monoclinic Y5C (#12) by r2SCAN meta-GGA => formation energy per atom -0.18 eV atom⁻¹
tetragonal CaPb3OSe3 (#123) by r2SCAN+rVV10 => formation energy per atom -0.97 eV atom⁻¹
monoclinic CoPd2CuGe2 (#12) by r2SCAN meta-GGA => formation energy per atom -0.18 eV atom⁻¹
monoclinic Bi2CrS4 (#11) by r2SCAN+rVV10 => formation energy per atom -0.60 eV atom⁻¹